## tetragonal Y-Nb-Pd-Sn compound Y7NbPd40Sn8 (I4/mmm, No. 139)
r2SCAN results
K0: 139 GPa

## tetragonal Mn3Ni12Sb (manganese nickel antimonide) (P4/mmm, No. 123)
r2SCAN results
K0: 185 GPa

## orthorhombic AgInSnS4 (silver indium tin sulfide) (Imma, No. 74)
r2SCAN+rVV10 results
K0: 74 GPa

## triclinic Bi8IrSi7O28 (P1, No. 1)
r2SCAN results
K0: 55 GPa

## tetragonal LiZn2AlSe4 (lithium zinc aluminum selenide) (I-42m, No. 121)
r2SCAN+rVV10 results
K0: 55 GPa

## rhombohedral Sc4SbS3 (R-3m, No. 166)
r2SCAN+rVV10 results
K0: 97 GPa

## rhombohedral Mg3MoO6 (magnesium molybdenum oxide) (R-3, No. 148)
r2SCAN results
K0: 146 GPa

## monoclinic Sr16MnV7O32 (strontium manganese vanadium oxide) (C2/m, No. 12)
r2SCAN+U results
K0: 134 GPa

## cubic Sc-Ni-Al compound ScNi2Al (Fm-3m, No. 225)
PBEsol results
K0: 145 GPa

## monoclinic Bi3InS6 (bismuth indium sulfide) (P2_1/m, No. 11), non-spin-polarized
r2SCAN+rVV10 results
K0: 42 GPa

## Sc3SiS2 (P-3m1)
r2SCAN results
K0: 89 GPa

## orthorhombic K-Au-Bi compound K2AuBi (Cmcm, No. 63)
r2SCAN+rVV10 results
K0: 19 GPa